DFT results

HSE06 predicts that V_O with added N near the a-HfO₂/a-In₂O₃ interface (1.3 Å into the amorphous In2O3 from interface 1) (remark: one site in one model; shallow levels aren't counted; includes a wider rearrangement of the stack) has a thermodynamically stable charge state for all Fermi levels in the gap of amorphous In₂O₃ of 4 e.